Simulation summary

Nb<sub>3</sub>Te<sub>4</sub>Se<sub>2</sub> in C2/m by r2SCAN+rVV10, Reuss's bound at 300 K => r2SCAN Reuss-averaged bulk modulus at 300 K 29.8 GPa
BeZnGe<sub>2</sub>N<sub>4</sub> in I-4 by DFT (r2SCAN) => bulk modulus B 197 GPa
zirconium indium carbide Zr<sub>4</sub>InC<sub>3</sub> in P6<sub>3</sub>/mmc, (10-10) slab by DFT (r2SCAN) => surface energy 1.91 J m-2
silver orthosilicate (Ag<sub>4</sub>SiO<sub>4</sub>) in P4<sub>2</sub>/n, (111) slab by DFT (PBEsol) => E<sub>vac</sub> − E<sub>VBM</sub> 5.95 eV
Y<sub>2</sub>Pt<sub>2</sub>In intermetallic in P4/mbm by the Boltzmann equation for a metal (r2SCAN, scaled by Ziman's formula, with PBEsol's spin-orbit correction) => r2SCAN Ziman electron-phonon resistivity at 77 K, SOC-corrected where applicable 10.36 μΩ-cm
Zn4OSe3 in P-43m by DD-RSH-CAM with spin-orbit coupling => computed band gap 1.72 eV
Nb3SiC in Cmcm, (130) surface by r2SCAN+rVV10 => surface energy 2.24 J m-2
Mg2Cd2TeSe3 in C2 by r2SCAN+rVV10 => crystallographic density D<sub>x</sub> 4.61 g/cm^3, formation energy with respect to competing phases 49 meV/atom, crystal binding energy relative to isolated atoms 3.11 eV per atom
magnesium zinc oxide MgZn<sub>3</sub>O<sub>4</sub> in Pmn2<sub>1</sub> by DFT (r2SCAN) => crystallographic density D<sub>x</sub> 5.00 g/cm^3, formation energy with respect to competing phases 24 meV/atom, crystal binding energy relative to isolated atoms 4.13 eV per atom
orthorhombic MgGeN2 in Pna21, temperature: 300 by Boltzmann equation in PET-MAD, on a structure that the potential relaxed and DFT didn't => fractional contribution of the wave-like channel to κ<sub>ph</sub> at T = 300 K from the BTE using a machine-learning potential (MLP) 0.40 %, MLIP-BTE ratio of four-phonon to total scattering for heat-conducting modes at T = 300 K 1.9 %, mean free path above which phonons carry half of the heat at 300 K (Boltzmann transport, machine-learned potential) 244.6 nm, κ<sub>L</sub> along a at 300 K (MLIP, BTE) 61.88 W/(m·K), b-axis lattice thermal conductivity at 300 K (machine-learned interatomic potential, phonon BTE) 60.30 W/(m·K), MLIP-based BTE lattice thermal conductivity along c at 300 K 67.98 W/(m·K)
Tb<sub>3</sub>P<sub>2</sub>Se in P-3m1 by DFT (r2SCAN) => crystallographic density D<sub>x</sub> 7.28 g/cm^3, formation energy with respect to competing phases -7 meV/atom, D(E<sub>F</sub>) 0.20 per eV per atom
calcium cobalt iridium oxide Ca<sub>3</sub>CoIrO<sub>6</sub> in R-3c by DFT (r2SCAN) => bulk modulus B 133 GPa